[GGA-PBEsol] C54 TiSi2(001) / 7 atomic planes of N-terminated rock-salt TaN(111) / C54 TiSi2(001) junction, stack order bottom-up, domain matching of 3:7:3 surface cells, strains within 0.4%, in-plane rotations of close-packed directions of 18° and 18° across successive interfaces, axis convention a < b < c (remark: the same calculation in r2SCAN missed its lab check; an idealized interface; a layer is distorted or partly rebuilt; counted to the lower form of the bare face): W_adh (lower TiSi₂/TaN interface) = 2.36 J/m2, W_ad (TaN/upper TiSi₂) = 2.37 J/m2
[rev-vdW-DF2] the hcp Ru(0001) / one sheet of h-BN / hcp Ru(0001) junction, listed from the bottom up, matched at 13:16:13 surface cells, strained by up to 1.4%, each crystal's close-packed rows turned from the last one's by 14° then 14°, taking the sheet's zigzag rows (remark: the same calculation in r2SCAN missed its lab check; an idealized interface; a layer is distorted or partly rebuilt): work of adhesion (between the lower Ru and the h-BN) = 0.89 J/m²